Simulation summary

DFT (PBEsol) predicts that Pd4Pt3Fe8Mn (P4mm) (in the unit cell of MnFe8Co3Pd4) has a transverse sound velocity v_t of the polycrystalline aggregate of 3.092 km/s and a θ_D from the mean sound velocity of 449.7 K.